According to PBEsol on r2SCAN+rVV10 geometries, a free-standing (112) slab of tetragonal (P42/nmc) ZrO2 with 8 cation layers (orientation referred to a 3.6 Å × 3.6 Å × 5.2 Å cell, in-plane strain ε_xx = ε_yy = +3%, uncovered faces) (remark: not checked against measurements) has an E_rel of the parent bulk at equal strain (ref. unstrained bulk m-phase, P21/c) of 129.9 meV per cation.

At the r2SCAN on r2SCAN+rVV10 geometries level, a free-standing (001) slab of tetragonal (P42/nmc) HfO2 with 6 cation layers (orientation referred to a 3.6 Å × 3.6 Å × 5.2 Å cell, in-plane strain ε_xx = ε_yy = +1.5%, uncovered faces) (remark: not checked against measurements) shows an E_rel of the parent bulk at equal strain (ref. unstrained bulk m-phase, P21/c) of 168.6 meV per cation.

At the PBEsol on r2SCAN+rVV10 geometries level, a free-standing (010) film of 6 cation layers cut from polar orthorhombic (Pca21) Hf0.5Zr0.5O2 (polar axis c, Hf and Zr in alternate planes, at +1.5% biaxial strain, bare) (remark: not checked against measurements) shows an E_rel of the parent bulk at equal strain (ref. unstrained bulk m-phase, P21/c) of 76.2 meV per cation.